Computed values

LDA gives trigonal SnPBr (space group P3m1) (at 0.5 GPa) a theoretical smallest direct gap of 1.053 eV.